formula & symmetry & case & method & remark & result \\
\hline
MgHgSeTe & Pmm2 & - & DFT-PBEsol & - & B$_{0}$ 43 GPa \\
KFeO$_{3}$ & R$\bar{3}$ & - & DFT-PBEsol & - & largest atomic spin magnetic moment 2.103 μB \\
C$_{3}$H$_{3}$IO$_{2}$ & Cmce & at 0.5 gigapascals & rVV10 & - & hole eff. mass (directional harmonic avg.) 2.714 mₑ \\
platinum monoboride (PtB) & R$\bar{3}$m & - & RPA@r2SCAN & - & formation energy from the elements -0.14 eV atom⁻¹ \\
Ti3Co2RuSi3 & Cm & - & PET-OMat-S (machine-learned potential) & - & formation energy from the elements -0.37 eV atom⁻¹ \\
NbSn$_{2}$Te$_{6}$ & C2/m & - & r2SCAN+D3(BJ) & - & volume 30.9 Å3/atom \\
ReMoPAs3 & Cm & - & hybrid DFT (HSE06) & - & density of states within about 0.2 eV of the Fermi energy 0.383 states/eV per atom \\
Hf$_{3}$S$_{5}$Te & P3m1 & - & DFT (LDA) & - & density of states within about 0.2 eV of the Fermi energy 0.204 states/eV per atom \\
NbMoCo & P2/m & - & hybrid DFT (HSE06) & - & theoretical E$_{gap}$ 0.00 eV \\
Fe$_{2}$AgGa$_{3}$ & P4/mmm & treated as non-magnetic & DFT-PBEsol & - & theoretical E$_{gap}$ 0.00 eV \\
Fe$_{3}$Co$_{2}$Zn$_{3}$ & R3m & at 3 gigapascals & PBEsol+DMFT & - & maximum long-time d-shell magnetic moment in the paramagnetic phase 2.251 μB; largest instantaneous d-electron local moment 2.559 μB \\
Hf3AgCu2Zn3 & P-62m & - & DFT (r2SCAN) & - & density of states within about 0.2 eV of the Fermi energy 0.535 states/eV per atom \\
SnBi$_{4}$S$_{7}$ & P$\bar{3}$m1 & - & M06-HF & - & theoretical E$_{gap}$ 4.98 eV \\
MgLa$_{2}$Cu$_{3}$Al$_{4}$ & P$\bar{4}$m2 & - & hybrid DFT (HSE06) & - & density of states within about 0.2 eV of the Fermi energy 0.555 states/eV per atom \\
Mn3Si & Fm-3m & - & DFT-PBEsol & doubtful & net spin moment 0.27 μB/atom \\
Pd2B & I4/mcm & on the lattice of Co2B & DFT (r2SCAN) & - & mean nearest-neighbor separation 2.116 angstrom; ⟨d$_{NN}$⟩ (Pd site, 15-fold coordination) 2.453 angstrom \\
CsPrCdSe3 & Cmcm & -3% biaxial strain in the (001) plane & DFT-PBEsol & - & first-shell Se bond distance (max.) 2.985 angstrom; strain perpendicular to the (001) plane 0.969 % \\
Sr$_{3}$MgFe$_{2}$O$_{9}$ & P$\bar{3}$m1 & -4.5% biaxial (0001) strain at constant perpendicular cell length & PBEsol+DMFT & - & maximum long-time d-shell magnetic moment in the paramagnetic phase 2.767 μB; largest instantaneous d-electron local moment 3.044 μB \\
BaEuAg2Cu2Ge4 & C222 & +2% uniaxial strain along [001] & hybrid DFT (HSE06) & - & theoretical E$_{gap}$ 0.00 eV \\
Sc$_{3}$Ir$_{2}$Hg$_{3}$ & P$\bar{6}$2m & - & DFT (LDA) & - & volume 17.9 Å3/atom \\
C$_{6}$H$_{14}$N$_{4}$O$_{4}$Te$_{2}$ & P$\bar{1}$ & - & vdW-DF3-opt1 & - & theoretical minimum direct band gap 1.563 eV \\
CdV$_{2}$O$_{4}$ & Cmcm & - & DFT (r2SCAN) & not the ground state; doubtful: it relaxed to a cell whose proportions differ from the given one's by over 8% & v$_{L}$ (polycrystal) 6.459 km s⁻¹; speed of sound (shear waves, polycrystal) 2.670 km s⁻¹; elastic Debye temperature θ$_{D}$ 411.2 K \\
CsH & Pm-3m & +1% biaxial strain in the (111) plane & DFT (r2SCAN) & - & m$_{e}$* 0.41 mₑ \\
Fe4Co3Mn & Pmmm & - & PBEsol+DMFT & - & maximum long-time d-shell magnetic moment in the paramagnetic phase 1.244 μB; largest instantaneous d-electron local moment 2.254 μB; quasiparticle mass enhancement 1/Z 2.189 \\
Re3Ru & Imm2 & -3.6% uniaxial strain along [001] & DFT (r2SCAN) & - & density of states within about 0.2 eV of the Fermi energy 0.723 states/eV per atom; average Fermi velocity 5.064 10⁵ m/s; ΔE vs. the undeformed cell 32.00 meV per atom; applied uniaxial stress (σ > 0 for tension) -19.79 GPa \\
Cd$_{3}$Sn$_{2}$Se$_{2}$Te$_{3}$ & C2/m & +1.5% biaxial (001) strain at constant perpendicular cell length & WC & - & theoretical E$_{gap}$ 0.00 eV \\
Pb$_{7}$STe$_{6}$ & C2/m & biaxially strained by -0.5% in the (001) plane & GFN1-xTB (tight binding) & - & ΔE vs. the undeformed cell 0.581 meV per atom; avg. in-plane stress (+ = tension) -0.648 GPa \\
iron monoboride (FeB) & Cmcm & uniaxial [010] strain of +1.5% & DFT (LDA) & - & orbital magnetic moment μ$_{L}$ of the most magnetic species 0.041 μB \\
Cd$_{2}$Sn$_{2}$AsSb$_{3}$ & C2 & - & PET-MAD-S 1.6 (machine-learned potential) & - & formation energy from the elements -0.11 eV atom⁻¹ \\
Pb2Mg3S4Se & R3m & - & PET-MAD-S 1.6 (machine-learned potential) & - & formation energy from the elements -1.14 eV atom⁻¹ \\
C$_{14}$H$_{8}$Te$_{2}$ & P2$_{1}$/c & - & PBEsol+D3(BJ) & doubtful: it includes the strain energy of another functional's geometry & formation energy from the elements 0.17 eV atom⁻¹ \\
tetragonal CHN & - & at 3 gigapascals & HSE06+D3 & - & ΔV/V$_{0}$ -22.18 % \\